Simulation summary

| crystal | space group | theory | result |
|---|---|---|---|
| K3CdH5 | I4/mcm | GGA-PBEsol | elastic constant C33 35.17 GPa; elastic constant C44 15.49 GPa; highest zone-centre vibration of the computed cell 1472 cm⁻¹; Poisson's ratio (Hill average) 0.214; longitudinal speed of sound in a polycrystal 3.741 km/s; transverse speed of sound in a polycrystal 2.258 km/s |
| Sc2LiAl2 | P4/mbm | GGA-PBEsol | elastic constant C33 103.8 GPa; elastic constant C44 65.01 GPa; highest zone-centre vibration of the computed cell 438.8 cm⁻¹; Poisson's ratio (Hill average) 0.267; longitudinal speed of sound in a polycrystal 6.446 km/s; transverse speed of sound in a polycrystal 3.636 km/s |
| AgCd2AlTe4 | I-42m | r²SCAN | elastic constant C33 55.35 GPa; elastic constant C44 21.64 GPa; Poisson's ratio (Hill average) 0.340; longitudinal speed of sound in a polycrystal 3.427 km/s; transverse speed of sound in a polycrystal 1.688 km/s; elastic Debye temperature 176.1 K |
| La2PbSnO6 | R3 | r²SCAN | elastic constant C33 78.08 GPa; elastic constant C44 40.56 GPa; Poisson's ratio (Hill average) 0.339; longitudinal speed of sound in a polycrystal 4.480 km/s; transverse speed of sound in a polycrystal 2.210 km/s; elastic Debye temperature 291.8 K |